Computed values

Calculations on MoGeSi (I4mm) with HISS yield a softest optical mode frequency at q = 0 (negative if unstable) of 205.8 cm^-1. With MACE-MPA-0 (machine-learned potential), we obtain for tetragonal PbSn4SeTe4 (I4mm, no. 107) a softest optical mode frequency at q = 0 (negative if unstable) of -72.02 cm^-1. With EAM (force field), we obtain for cubic TiFeNiAl (F-43m, no. 216) (+4.5% biaxial (001) strain at constant perpendicular cell length) a softest optical mode frequency at q = 0 (negative if unstable) of 147.7 cm^-1. With DFT (PBEsol), we obtain for tetragonal CaRh2GeP (I4mm, no. 107) a softest optical mode frequency at q = 0 (negative if unstable) of 141.4 cm^-1, a 300 K lattice-scattering resistivity in the basal plane of 28.65 micro-ohm cm, a ρph(300 K) along c of 19.71 micro-ohm cm, a total EPC strength λ of 0.309 and a conduction-electron mean free path at room temperature of 6.998 nm. Calculations on trigonal In6P3AsSb2 (P3m1, no. 156) with PET-OMat-S (machine-learned potential) yield a softest optical mode frequency at q = 0 (negative if unstable) of 23.46 cm^-1. Calculations on TaNbVN3 (Amm2) with DFT (PBEsol) yield a softest optical mode frequency at q = 0 (negative if unstable) of 167.0 cm^-1. Calculations on tetragonal BeAu2SnS4 (I-4, no. 82) with DFT (PBEsol) yield a softest optical mode frequency at q = 0 (negative if unstable) of -36.31 cm^-1. With HISS, we obtain for orthorhombic silver thiophosphate (Pmn21, no. 31) (biaxially strained by +1.5% in the (001) plane) a softest optical mode frequency at q = 0 (negative if unstable) of 29.86 cm^-1. With r2SCAN meta-GGA, we obtain for monoclinic BaSbO3 (C2/m, no. 12) (constrained to the BaBiO3 lattice) a softest optical mode frequency at q = 0 (negative if unstable) of -67.55 cm^-1. With r2SCAN meta-GGA, we obtain for cubic TaIrSi (F-43m, no. 216) (biaxially strained by -2.25% in the (001) plane) a softest optical mode frequency at q = 0 (negative if unstable) of 203.4 cm^-1, a lattice thermal conductivity (κxx + κyy + κzz)/3 at room temperature of 48.03 W/(m·K), a lattice thermal conductivity κ⊥ (normal to c) at room temperature of 48.42 W/(m·K), a κL along the c axis at room temperature of 47.25 W/(m·K) and an isotopically pure lattice thermal conductivity κ_pure at room temperature, averaged over x, y and z of 48.71 W/(m·K). With MACE-MPA-0 (machine-learned potential), we obtain for orthorhombic LuTiNO2 (I212121, no. 24) a softest optical mode frequency at q = 0 (negative if unstable) of -94.24 cm^-1. With DFT (PBEsol), we obtain for ZrSnO4 (I-4m2) a softest optical mode frequency at q = 0 (negative if unstable) of 137.9 cm^-1, a lattice thermal conductivity (κxx + κyy + κzz)/3 at room temperature of 17.22 W/(m·K), a lattice thermal conductivity κ⊥ (normal to c) at room temperature of 20.81 W/(m·K) and an isotopically pure lattice thermal conductivity κ_pure at room temperature, averaged over x, y and z of 17.49 W/(m·K). Calculations on monoclinic BaSrHf3Se8 (Cm, no. 8) (constrained to the BaSrHf3S8 lattice) with HSE06 hybrid DFT yield a softest optical mode frequency at q = 0 (negative if unstable) of 46.02 cm^-1. Calculations on rhombohedral Ca3GeN3 (R-3, no. 148) with PET-MAD-S 1.6 (machine-learned potential) yield a softest optical mode frequency at q = 0 (negative if unstable) of 147.3 cm^-1, a lattice thermal conductivity (κxx + κyy + κzz)/3 at room temperature of 6.745 W/(m·K), a lattice thermal conductivity κ⊥ (normal to c) at room temperature of 6.980 W/(m·K), a κL along the c axis at room temperature of 6.274 W/(m·K) and an isotopically pure lattice thermal conductivity κ_pure at room temperature, averaged over x, y and z of 6.816 W/(m·K). With PET-OMat-S (machine-learned potential), we obtain for monoclinic Sn4AsI5 (C2/m, no. 12) a softest optical mode frequency at q = 0 (negative if unstable) of -34.35 cm^-1. With r2SCAN meta-GGA, we obtain for monoclinic RbK2TlBr4 (P2/m, no. 10) (biaxially strained by +3.6% in the (001) plane) a softest optical mode frequency at q = 0 (negative if unstable) of 28.95 cm^-1, an average high-frequency dielectric constant of 2.799 and a n∞ (orientational average) of 1.673.